Calculated properties

At the transition-state theory on rev-vdW-DF2//r²SCAN+rVV10 level, the reaction O-H* + O-Hf(NEt2)3* → (O)2Hf(NEt2)2* + HNEt2 (later ligand exchange; following O-H* + Hf(NEt2)4 → O-Hf(NEt2)3* + HNEt2; the grafted Hf is bonded to two O of the surface) on hydroxylated m-HfO2(-111), OH_t = 2.3 nm⁻² and OH_br = 2.3 nm⁻² (t = terminal, br = bridging) (1.31 nm² cell) (remark: r2SCAN+rVV10 missed its lab check on barriers; a higher saddle may lie on the way; the products lie above the transition state) shows a log10 of the rate constant of crossing the barrier in s⁻¹ (100 °C) of 6.5, a log10 of the rate constant of crossing the barrier in s⁻¹ (200 °C) of 7.9, a log10 of the rate constant of crossing the barrier in s⁻¹ (300 °C) of 8.8 and a log10 of the rate constant of crossing the barrier in s⁻¹ (400 °C) of 9.4.

At the r²SCAN+rVV10 level, the reaction O-H* + GeMe4 → O-GeMe3* + CH4 (first ligand exchange) on α-cristobalite SiO2(101) at a hydroxyl coverage of 4.9 nm⁻² (one OH per silanol Si) (1.63 nm² cell) (remark: so low a frequency is only rough) shows a lower bound on the transition state's imaginary frequency of 116 cm-1.

According to HSE06, oxygen vacancy in amorphous indium–gallium oxide (In:Ga atomic ratio 3:1) (mean over sites) (remark: a learned potential made the glass; not checked against measurements) has a lowest single-hop barrier (charge +2, the vacancy moves) of 0.48 eV.

According to r²SCAN+rVV10, HfO2:Be (Pca2₁, 9.38% cation-site substitution, 4.69% of O sites vacant for charge balance) (stress-free, one quasi-random Hf29Be3O61 cell) (remark: the polar phase is strongly distorted; a more distorted form of the stress-free polar phase is lower) has a mean Bader charge of Be of 1.77 e, a mean Bader charge of Hf of 2.72 e and a mean Bader charge of O of -1.38 e.

At the PBE0-D3(BJ)//ωB97X-D3(BJ) level, the gas-phase dissociative ionization e⁻ + MoCp2(OH)2 → MoCp(OH)2 + Cp⁺ + 2 e⁻ (remark: not checked against measurements; a ground state's spin is unsure) shows a thermochemical threshold energy at 0 K of 10.65 eV.

According to r²SCAN+rVV10, the ligand transfer F* + SiCl4 → Cl* + SiFCl3, which hands Cl to a top In atom (originally bonded to 6 F) on InF3(01-12) surface (1.17 nm² cell) has a zero-point correction to the activation barrier (from the adsorbed state) of -0.01 eV, a zero-point correction to the transition-state energy (relative to the separated reactants) of 0.01 eV, a zero-point correction to the adsorption energy before reaction of 0.02 eV and a zero-point correction to the reaction energy (from the separated reactants to the separated products) of 0.01 eV.

According to harmonic transition-state theory on optB88-vdW//rev-vdW-DF2, the elementary step cyclo[CH(SiI3)CHCHCHCH]* ⟶ cyclo[CH(SiI2)CHCHCHCH]* + I* on the Ru/Si-terminated (110) facet of RuSi in the CsCl structure (remark: the same calculation in rev-vdW-DF2 missed its lab check on barriers) has a log10 of the forward rate constant in s⁻¹ (200 °C) of 10.9, a log10 of the forward rate constant in s⁻¹ (300 °C) of 11.2, a log10 of the forward rate constant in s⁻¹ (400 °C) of 11.5, a log10 of the backward rate constant in s⁻¹ (300 °C, per site at unit coverages) of -5.1 and a log10 of the reaction probability per collision from the gas (300 °C) of 0.0.

According to ωB97M-V//ωB97X-D3(BJ), the NCO⁻ + SiH2 fragmentation channel in DEA to gaseous SiH2(NCO) (remark: not checked against measurements) has a thermochemical threshold energy at 0 K of 0.39 eV.

At the B3LYP-D4/C-PCM level, the third transition state in the aqueous cleavage of the Si-Si bond of SiH2(OH)-Si(SiH3)(GeH3)2 (a cluster model of SiGe) by HF2⁻ (3 further explicit waters, etchant at 1 mol/L, associative path; at this point: H transfer) shows a Si-Si distance (bond to the leaving group) of 4.109 Å and a magnitude of the imaginary frequency of 950 cm-1.

At the r²SCAN+rVV10 level, an O atom (in CH3O3S, which has no bond to the surface; bonded to S; accepting 2 H bonds from O) of reacted MeSO3H (split into CH3O3S (with no bond to the surface) and H (on O)) on α-Al2O3 (0001) (hydroxylated, bridging OH: 15.3 nm⁻²) (coverage 0.73 per nm²) (remark: other products may be lower) shows a bond length O-S of 1.50 Å, a shortest hydrogen-bond length from H to its acceptor (accepted from O) of 1.47 Å and a height above the adsorbate-free surface's top heavy atom of 2.3 Å.

According to r2SCAN, slip by 1/6[11-2] on (111) in Ge (Fd-3m) (in the glide set, beside an intrinsic fault, as in twinning) (remark: not checked against measurements) has a unstable stacking fault energy (relaxed only along the normal, relative to the perfect crystal) of 1692 mJ/m², a fraction of the slip at the energy's maximum (relaxed only along the normal) of 0.5, a greatest restoring stress (relaxed only along the normal) of 22.70 GPa and a fault energy after the whole slip (relaxed only along the normal, relative to the perfect crystal) of 71.5 mJ/m².

According to r²SCAN+rVV10, a surface Si atom (bonded to 3 Si, and to O of the adsorbate; 1.5 Å below the adsorbate-free surface's top heavy atom) beside reacted acetone (turned into C3H7O (with H from the slab, on Si)) on Si(100)-(2×1), with one OH and one H on each dimer, and every OH on the same side of the row (coverage 0.85 per nm²) (remark: other products may be lower) has a shortest bond length Si-Si of 2.37 Å, a longest bond length Si-Si of 2.41 Å and a bond length Si-O (to the adsorbate) of 1.65 Å.

At the r²SCAN with HSE06 band edges level, a fluorine atom occupying an oxygen lattice site (FO) in rutile (titanium dioxide) (in the growth that favours it most, with chemical potentials relative to the elements of -4.1 eV for F and -3.71 eV for O) (remark: not checked against measurements) shows a formation energy with Fermi level at valence band top (charge +1) of -3.14 eV and a formation energy with Fermi level in mid gap of -1.45 eV.

At the detailed balance with unit sticking on RPBE//rev-vdW-DF2 level, Si-terminated PtSi(011) slab (axes b < a < c) carrying adsorbed C2H4 (remark: the same calculation in rev-vdW-DF2 missed its lab check on binding energies) shows a log10 of the desorption rate constant in s⁻¹ (200 °C) of 3.8, a log10 of the desorption rate constant in s⁻¹ (300 °C) of 6.1 and a log10 of the desorption rate constant in s⁻¹ (400 °C) of 7.7.

According to LAK on r²SCAN geometries, an O atom (neighbours Ga at 1.91 Å (which has 3 O), Zn at 2.11 Å (4 O), In at 2.12 Å (5 O), In at 2.31 Å (6 O); 2.36 Å from the defect) at an O vacancy (charge 0; the missing O was bonded to 1 In, 1 Ga and 1 Zn; nearest metals Ga at 1.4 Å, In at 1.8 Å, Zn at 2.4 Å, Zn at 3.2 Å and Zn at 3.3 Å) in a-InGaZnO (In:Ga:Zn = 1:1:2) (remark: such values missed their lab check; a learned potential made the glass; the sign means little, as η is near 1) has a quadrupole coupling C_Q of ¹⁷O of 3.13 MHz and a field-gradient asymmetry η of 0.94.

According to rev-vdW-DF2, the reaction CH* → C* + H* on Ir(211) (remark: not checked against measurements) has a reaction energy (each species adsorbed separately) of 0.05 eV.